Simulation summary

formula, symmetry, case, method, DOS within ~0.4 eV of EF [states/eV per atom]
TiPt4S3Se7, P3m1, "I substituting for S (site 1 of 3), 1 in 9", HSE06+D3(BJ), 0.236
Hf2MnB2, P4/mbm, "Re substituting for Mn, 1 in 6", DFT-PBEsol, 0.405